Q: What does r2SCAN give for CsCl-type DyZn?
A: The shear modulus is 34 GPa and the Young's modulus of elasticity is 87 GPa.